Computed values

Q: What does r2SCAN on HSE06 geometries give for chlorine substituting for carbon next to magnesium substituting for silicon in 4H-silicon carbide (P6₃mc, #186) (4H polytype, charge 0, spin 1/2, on the hexagonal site of C and the quasi-cubic site of Si, about C1 symmetry, nucleus: C with 4 Si at 1.85 to 1.90 Å, 4.36 Å from the atom with the most spin) (remark: in a test radical the isotropic part was over 25% off the all-electron value)?
A: The ¹³C Fermi contact term a is 27.4 MHz and the axial component b of the carbon-13 hyperfine tensor (A∥ = a + 2b) is 1.05 MHz.

Q: What does HSE06 give for carbon substituting for oxygen next to chlorine substituting for oxygen in monoclinic zirconium oxide (P2₁/c, #14) (charge -2, spin 1/2, on the O site with 4 Zr at a mean 2.21 Å and the O site with 3 Zr at a mean 2.09 Å, about C1 symmetry, nucleus: C with 4 Zr at 2.13 to 2.21 Å, part of the defect, 4.83 Å from the atom with the most spin)?
A: The ¹³C Fermi contact term a is -0.22 MHz, the axial component b of the carbon-13 hyperfine tensor (A∥ = a + 2b) is -0.08 MHz and the Voronoi atomic spin population ρ is 0.000 electrons.

Q: What does DD-PBE0 on HSE06 geometries give for As on C's site next to N on C's site in C (Fd-3m) (charge +1, spin 1/2, about Cs symmetry, nucleus: C with 4 C at 1.53 to 1.55 Å, 2.34 Å from the atom with the most spin)?
A: The ¹³C Fermi contact term a is 24.0 MHz, the axial component b of the carbon-13 hyperfine tensor (A∥ = a + 2b) is 2.37 MHz and the Voronoi atomic spin population ρ is 0.021 electrons.

Q: What does PBEsol on HSE06 geometries give for Be on B's site next to C on N's site in h-BN (P63/mmc) (at the measured lattice, charge 0, spin 1, about C2v symmetry, nucleus: C with 2 B at 1.50 Å and 1 Be at 1.76 Å, part of the defect and with the most spin) (remark: the ground state is unsure)?
A: The ¹³C Fermi contact term a is 26.0 MHz, the axial component b of the carbon-13 hyperfine tensor (A∥ = a + 2b) is -29.1 MHz and the Voronoi atomic spin population ρ is 1.112 electrons.

Q: What does r2SCAN on HSE06 geometries give for C on O's site next to a vacancy of O in beta-Ga2O3 (C2/m) (charge -1, spin 1/2, on the O site with 3 Ga at a mean 1.91 Å and the O site with 4 Ga at a mean 2.01 Å, about Cs symmetry, nucleus: C with 4 Ga at 1.93 to 1.96 Å, part of the defect, 4.1 Å from the atom with the most spin) (remark: this charge is never the stable one; in a test radical the isotropic part was over 25% off the all-electron value)?
A: The ¹³C Fermi contact term a is 37.3 MHz and the axial component b of the carbon-13 hyperfine tensor (A∥ = a + 2b) is 5.71 MHz.

Q: What does HSE06 give for carbon substituting for aluminum next to calcium substituting for aluminum in α-aluminium oxide (charge +1, spin 1/2, about C1 symmetry, nucleus: C with 3 O at 1.28 to 1.30 Å, part of the defect, 2.71 Å from the atom with the most spin) (remark: a lower, rearranged state exists)?
A: The ¹³C Fermi contact term a is 0.08 MHz, the axial component b of the carbon-13 hyperfine tensor (A∥ = a + 2b) is 0.75 MHz and the Voronoi atomic spin population ρ is -0.001 electrons.

Task: estimate the PBEsol on HSE06 geometries result for C on O's site next to Ti on Hf's site in HfZrO4 (Pc) (polar orthorhombic phase, Hf and Zr in alternate (001) planes, charge -1, spin 1/2, on the O site with 2 Hf and 1 Zr at a mean 2.11 Å, about C1 symmetry, nucleus: C with 1 Ti at 1.90 Å, 1 Hf at 2.25 Å and 1 Zr at 2.27 Å, part of the defect and with the most spin) (remark: this charge is never the stable one).
Answer: ¹³C Fermi contact term a 31.0 MHz, axial component b of the carbon-13 hyperfine tensor (A∥ = a + 2b) 46.9 MHz and Voronoi atomic spin population ρ 0.599 electrons